According to r2SCAN meta-GGA, Si substituting for Ti at the Σ5 (310)[001] symmetric tilt boundary in rocksalt TiN (one solute atom per 0.57 nm²) (remark: not checked against measurements) has a segregation energy at the most stable site, relative to a substitutional site in bulk TiN (negative = favorable segregation) of -0.46 eV. At the DD-r2SCAN level, the Sn-F pair (Sn(Si)–Fᵢ) in Si (net spin 1 μB at charge 0 and 0 μB at charge -1, in a metastable form at charge 0) (remark: one charge is never the lowest (negative U); such values missed their lab check) shows a Franck–Condon relaxation energy in charge state 0 after a vertical transition from charge state -1 of 0.14 eV, a Huang–Rhys S of the final charge state 0 after a vertical transition at the geometry of charge state -1 of 5.9, an effective harmonic phonon energy of the q = 0 potential energy curve in the 0/-1 configuration coordinate diagram of 24 meV, a Franck–Condon relaxation energy in charge state -1 after a vertical transition from charge state 0 of 0.18 eV, a Huang–Rhys S of the final charge state -1 after a vertical transition at the geometry of charge state 0 of 6.7 and an effective harmonic phonon energy of the q = -1 potential energy curve in the 0/-1 configuration coordinate diagram of 27 meV. According to r2SCAN+rVV10, the band of the antisymmetric C-H stretch of CH3 bonded to N (the higher in wavenumber of 2 such; 2 modes per cell) at the reacting site before the step N-Hf(NH2)(NMe2)2* + NH3 → N-Hf(NH2)2(NMe2)* + HNMe2 (earlier: Hf(NMe2)4 binds at N-H and loses NMe2 as HNMe2, then NH3 replaces the grafted group's NMe2 with NH2, releasing HNMe2) on NH₂/NH-terminated β-Si₃N₄(0001) (6.0 NH₂ nm⁻², 6.0 NH nm⁻²) (1.5 nm² cell) has an average length of the stretching bonds of 1.095 angstrom and a Cartesian interatomic force constant along the bond of 29.3 eV/Å². According to HSE06 on r2SCAN geometries, an O atom (bonded to 4 Zn; 3.37 Å from the defect) at an O vacancy (charge +2; the missing O was bonded to 4 Zn; nearest metals Zn at 2.3 Å, Zn at 2.4 Å, Zn at 2.6 Å, Zn at 3.3 Å and Zn at 3.4 Å) in a-Ga-Zn-O (cation ratio Ga:Zn = 1:5) (remark: such values missed their lab check; a learned potential made the glass; the sign means little, as η is near 1) has a ¹⁷O quadrupole coupling C_Q (eQV_zz/h) of 3.54 MHz. According to rev-vdW-DF2, an ordered monolayer of the phosphonic acid C11H25O3P (R-PO(OH)2 → RPO3H* + ½ H2, R = undecyl) on bare (111)-oriented platinum surface (5 molecules per nm², 1 per cell) (remark: not checked against measurements) has a work function Φ of the uncoated substrate of 5.98 eV. At the r2SCAN-D4//ωB97X-D3(BJ) level, gaseous MgCp(CF3) (name: (cyclopentadienyl)(trifluoromethyl)magnesium) (remark: not checked against measurements) shows a vertical ionization potential of 9.04 eV, an adiabatic IP of 8.78 eV, an EA_ad of 0.56 eV and a vertical detachment energy (VDE) of the anion of 1.27 eV. At the r2SCAN meta-GGA level, near-interfacial O_i defect in an a-HfO₂/a-Al₂O₃ stack (1.8 Å into the amorphous HfO2 from interface 1, bonded to 2 Al + 1 O at charge +2, bonded to 4 Al at charge -2) (remark: one site in one model; a metastable level in HSE06; the defect moves or rebonds away from this site; not converged with the cell's size; its depth differs with its charge; the same calculation in HSE06 missed its lab check) shows a (0/-1) charge transition level above the VBM of amorphous HfO₂ of 1.19 eV. At the r2SCAN+rVV10 level, a parallel bilayer of CaI2 midway between AbC AbC and AbC BcA stacking (sites lettered from the bottom, anions in capitals) (remark: not checked against measurements) shows a total energy referenced to the AbC AbC stacking order of 17.39 meV per unit cell and an interlayer separation measured between the facing planes of atoms of 3.625 angstrom. According to RPBE//rev-vdW-DF2, the reaction Al(C₂H₅)₃* → Al(C₂H₅)₂* + C₂H₅* on the Al/Ir termination of IrAl(110) precovered by CH₂CHCH₂ at 2.9 per nm² (1.02 nm² cell) (remark: an adsorbed state may be short-lived; it may split as it lands; the barrier may be too high, as the path starts above the reactants' lowest state; the layer rearranges into a higher form than its reference, and a lower one may exist; no saddle was found on the path; the reactant is unbound in this method, so this means little) has a ΔE_max of the proposed path vs. adsorbed reactant of 1.36 eV. At the harmonic transition-state theory on optB88-vdW//rev-vdW-DF2 level, the reaction hfac* → CF2C(O)CHC(CF3)O* + F* on Al/Cu-terminated θ-CuAl2(101) (hfac: hexafluoroacetylacetonate) (remark: the same calculation in rev-vdW-DF2 missed its lab check on barriers; the surface itself rearranges) shows a log10(k_f/s⁻¹) at 200 °C of 11.2, a log10(k_f/s⁻¹) at 300 °C of 11.5, a log10(k_f/s⁻¹) at 400 °C of 11.8 and a log10 of the reverse reaction rate per site in s⁻¹ at unit coverages and 300 °C of -1.8. At the r2SCAN on HSE06 geometries level, the In-O pair (In(Ga)–Oᵢ) in β-Ga₂O₃ (charge -1, spin 1/2, on the Ga site with 6 O at a mean 2.00 Å, about C1 symmetry, nucleus: Ga with 5 O at 1.85 to 2.10 Å, 2.1 Å from the atom with the most spin, mean of 2 alike) (remark: this charge is never the stable one) shows a ⁶⁹Ga quadrupole coupling constant of -22.7 MHz and a Voronoi atomic spin population ρ of -0.009 electrons. At the r2SCAN+rVV10 level, an unsupported (110) nanosheet comprising 8 cationic layers of m-Hf₀.₅Zr₀.₅O₂ (P21/c) (Hf and Zr in alternate planes, with 1 NH3 taken up on each face per 38 Å² cell) (remark: not checked against measurements) shows an in-plane surface stress τ in the direction of the 5.27 Å cell vector (positive in tension) of -2.41 N/m, an in-plane surface stress normal to the 5.27 Å lattice vector (positive = tensile) of 0.68 N/m and an absolute value of the shear surface stress τ_xy with x parallel to the 5.27 Å lattice vector of 0.05 N/m. According to HSE06 on r2SCAN geometries, an O atom (bonded to 3 In; 3.09 Å from the defect) at an O vacancy (charge +2; the missing O was bonded to 1 In and 2 Ga; nearest metals In at 1.9 Å, Ga at 2.5 Å, Ga at 2.6 Å, Ga at 3.0 Å and Ga at 3.3 Å) in amorphous In-Ga-Zn-O (In:Ga:Zn = 2:3:1) (remark: such values missed their lab check; a learned potential made the glass) has a ¹⁷O quadrupole coupling C_Q (eQV_zz/h) of -5.05 MHz. At the LAK + defect scattering theory level, the C-vacancy pair (Cᵢ–V(Al)) in cubic PdAl in P2₁3, no. 198 (remark: not checked against measurements) shows a dρ_0/dc (c → 0) of 33.8 μΩ cm per at.%. At the r2SCAN ΔSCF on HSE06 geometries level, an O atom (bonded to 2 Si at 1.62 to 1.64 Å with an angle of 127°; 2.3 Å from the defect's centre; 2.3 Å into the amorphous SiO2 from the interface) at an O vacancy (charge 0; 0.6 Å into the amorphous SiO2 from the interface) in a stack of SiO2 on Si0.75Ge0.25(110) strained to Si (remark: atoms' shifts narrowly missed their lab check; one small model of the interface) shows a core-level shift (CLS) of O 1s from its mean binding energy inside the pristine (defect-free) amorphous SiO₂ of -0.53 eV. According to HSE06 hybrid DFT, a Tc substitutional on In in bixbyite In₂O₃ in Ia3̄, no. 206 (charge +2, spin 1, on the In site with 6 O at a mean 2.19 Å, about C2 symmetry, nucleus: O with 1 Tc at 1.92 Å and 3 In at 2.31 to 2.36 Å, 1.92 Å from the atom with the most spin, mean of 2 alike) has a smallest-magnitude principal value of the ¹⁷O hyperfine tensor of 4.10 MHz, an oxygen-17 hyperfine interaction tensor eigenvalue with the middle absolute value of -5.88 MHz, a ¹⁷O principal hyperfine coupling constant (largest in magnitude) of -10.4 MHz and a core contribution to the ¹⁷O Fermi contact term of 4.74 MHz. According to r2SCAN+rVV10//rev-vdW-DF2, SiI₃* dissociation to SiI₂* + I* on the (100) face of Ni-terminated δ-Ni₂Si, axes chosen so that b < a < c, carrying 13.4 Si per nm² (1.05 nm² cell) (remark: not checked against measurements; the surface itself rearranges) has a reaction energy relative to isolated adsorbed species, without coadsorbate interactions of -0.67 eV. According to rev-vdW-DF2, an ordered monolayer of the thiol C11H24OS (R-SH → RS* + ½ H2, R = 11-hydroxyundecyl) on bare (111)-oriented aluminum surface (remark: this kind of calculation missed its lab check) has a surface density that minimises the energy per adsorbed molecule (3.63, 4.15 and 4.84 compared) of 3.63 molecules/nm². At the r2SCAN+rVV10 level, a single N atom adsorbed on clean InP(110) (remark: not checked against measurements; the adatom is metastable, as it's lower once it enters or rearranges the surface) shows an E_ads (vs. isolated atom, negative = bound) of -2.916 eV. According to r2SCAN meta-GGA, a Ga atom (bonded to 4 O; 3.52 Å from the defect) at an O vacancy holding two H (charge +2; as one H on metal and a hydroxyl; the missing O was bonded to 3 Ga; nearest metals Ga at 1.9 Å, Ga at 1.9 Å, Ga at 3.1 Å, Ga at 3.8 Å and Ga at 3.9 Å) in amorphous In-Ga oxide (In:Ga = 1:5) (remark: not checked against measurements; a learned potential made the glass; without the cell's charged background, about 0.2 eV higher per unit of positive charge; with the core hole its sign may differ) has a ΔE_B(Ga 1s, initial state) with respect to the pristine-film Ga average of 0.60 eV and an initial-state Ga 1s core-level binding energy shift relative to the same atom in the defect-free structure of 0.70 eV. According to r2SCAN on r2SCAN+rVV10 geometries, a surface O atom (bonded to 3 Zr, and to Ga of the adsorbate; 1.0 Å below the adsorbate-free surface's top heavy atom) beside the adsorbed product of the step O-H* + GaMe3 → O-GaMe2* + CH4 on surface-hydroxylated m-ZrO₂(1̄11) (4.5 OH_br/nm²) (coverage 0.75 per nm²) (remark: the product may have lower forms) has an atoms-in-molecules (AIM) charge on O in the ground state of -1.36 e and a final-state partial charge on O from Bader analysis, including the charge of the core hole of -0.84 e. At the DD-PBE0 level, H_i in a-In-Al-Zn-O (In:Al:Zn = 3:1:2) (154-atom sample no. 1, Fermi level at the conduction band minimum, against ½H2) (remark: a learned potential made the glass; the activation energy is too high, to judge by measurements on In-Ga-Zn oxides) shows a sum of the lowest formation energy and the long-range migration barrier, charge +1 of 0.65 eV. According to rev-vdW-DF2, Al(iPr-amd)(C2H5)2 adsorbed on Al/Cu-terminated η2-CuAl(001) (axes b < c < a) (iPr-amd: N,N'-diisopropylacetamidinate) (remark: this method missed its lab check; some starts fell apart, so it may be short-lived) has an energy of adsorption (negative = exothermic) of -1.25 eV and a formation energy (reference phases: Al(s), CH₄(g), NH₃(g), H₂(g)) of 6.96 eV. According to r2SCAN meta-GGA, an In atom (bonded to 6 O; 3.15 Å from the defect) at interstitial H (charge +1; as a hydroxyl; nearest metals In at 2.6 Å, Ga at 2.6 Å, In at 2.7 Å, In at 3.1 Å and In at 3.2 Å) in amorphous In-Ga-Zn oxide (In:Ga:Zn = 2:1:3) (remark: not checked against measurements; a learned potential made the glass; includes a lasting rearrangement of the glass; without the cell's charged background, about 0.2 eV higher per unit of positive charge; with the core hole its sign may differ) has a ΔE_B(In 1s, initial state) with respect to the pristine-film In average of -0.44 eV and an initial-state In 1s core-level binding energy shift relative to the same atom in the defect-free structure of -0.06 eV.